When the reaction Ni(Me-amd)2(g) + 4 HCOOH(g) → Ni(s) + 4 HCN(g) + 8 CO(g) + 11 H2(g) (Me-amd: N,N'-dimethylacetamidinate) is calculated with rev-vdW-DF2 (remark: this method missed its lab check, putting depositions too far uphill), the electronic energy of reaction is 16.55 eV, the free energy change of the reaction at 200 °C, 1 bar of each gas is 1.79 eV, the free energy change of the reaction at 300 °C, 1 bar of each gas is -0.67 eV and the free energy change of the reaction at 400 °C, 1 bar of each gas is -3.15 eV.